Calculated properties

At the transition-state theory on optB88-vdW//r²SCAN+rVV10 level, the reaction Ru(tmm)(CO)3 → Ru(tmm)(CO)2* + CO (Ru(tmm)(CO)3 = tricarbonyl(trimethylenemethane)ruthenium) at a full inhibitor layer of butanethiol (bound by BuSH + F* → C4H9S* + HF; 4.2 per nm²) on amorphous HfO2 with 6.7 F per nm² (1.19 nm² cell, gas at 10 Pa) (remark: not checked against measurements; a higher saddle may lie on the way; a surface atom is drawn up, over an unknown barrier; an unconfirmed saddle; one patch of a glass that a learned potential made; the slab has a lower form; with estimated vibrations) shows a log10 of net reaction events per site per second at 150 °C, disregarding competing reactions of -27.1, a log10 of net reaction events per site per second at 250 °C, disregarding competing reactions of -22.1 and a log10 of net reaction events per site per second at 350 °C, disregarding competing reactions of -18.7.
At the transition-state theory on optB88-vdW//r²SCAN+rVV10 level, the reaction O-H* + Ru(EtCp)2 → O-Ru(EtCp)* + EtCpH (Ru(EtCp)2 = bis(ethylcyclopentadienyl)ruthenium) at a full inhibitor layer of benzoic acid (bound by PhCOOH + OH* → C7H5O2* + H2O; 3.4 per nm²) on a-SiO2 (4.1 OH/nm²) (1.45 nm² periodic slab, gas held at 10 Pa) (remark: not checked against measurements; from a constrained structure, not a true saddle; one patch of a glass that a learned potential made; the final products' energy is unknown; the slab has a lower form; with estimated vibrations) shows a log10 of net reaction events per site per second at 150 °C, disregarding competing reactions of -72.4, a log10 of net reaction events per site per second at 250 °C, disregarding competing reactions of -59.2 and a log10 of net reaction events per site per second at 350 °C, disregarding competing reactions of -50.2.